{"formula": "aqueous equilibrium [Ce(C5H7O2)(H2O)6]³⁺ + H2O ⇌ [Ce(C5H7O2)(OH)(H2O)6]²⁺ + H⁺", "case": "ligand, in any protonation state: acetylacetonate", "xc": "r2SCAN-D4/SMD//B3LYP-D4 with no outer waters and a literature proton hydration energy", "remark": "the same calculation in ωB97M-V/SMD missed its lab check; the method's mean absolute error on like measurements is 4.0 log units", "pK_a at 25 °C": -1.1}
{"formula": "reaction [La(C6H6O7)(H2O)7]⁺ ⇌ [La(C6H5O7)(H2O)6] + H2O + H⁺ in aqueous solution", "case": "ligand, in any protonation state: citrate", "xc": "LC-ωPBE-D3(BJ)/SMD//B3LYP-D4 with no outer waters and a literature proton hydration energy", "remark": "the same calculation in ωB97M-V/SMD missed its lab check; the method's mean absolute error on like measurements is 4.1 log units", "pK_a at 25 °C": 3.2}
{"formula": "deprotonation of [Mg(C2H6O7P2)(H2O)4] to [Mg(C2H5O7P2)(H2O)4]⁻ and H⁺ in aqueous solution", "case": "ligand, in any protonation state: 1-hydroxyethane-1,1-diphosphonate", "xc": "PBE0-D3(BJ)/SMD//B3LYP-D4 with no outer waters and a literature proton hydration energy", "remark": "the same calculation in ωB97M-V/SMD missed its lab check; the method's mean absolute error on like measurements is 4.1 log units", "pK_a at 25 °C": 7.7}
{"formula": "acid–base equilibrium [Ru(C2H8N2)2(H2O)2]³⁺ ⇌ H⁺ + [Ru(C2H8N2)2(OH)(H2O)]²⁺ in aqueous medium", "case": "ligand, in any protonation state: ethylenediamine", "xc": "ωB97M-V/SMD//B3LYP-D4 with 12 explicit outer waters", "remark": "this method missed its lab check; the method's mean absolute error on like measurements is 1.6 log units", "pK_a at 25 °C": 1.2, "standard-state reaction Gibbs free energy (25 °C) [kJ mol⁻¹]": 7.0}